First-principles data

Sr2TeI2 (space group P-3m1), +1% biaxial strain in the (0001) plane
functional: vdW-DF-cx
E_strain: 0.892 meV per atom
average in-plane stress (tensile positive): 0.354 GPa

hexagonal Zr2N2Se (space group #194), (0001)-plane biaxial strain: +0.5%
functional: DFT-PBEsol
E_strain: 0.768 meV per atom
average in-plane stress (tensile positive): 1.631 GPa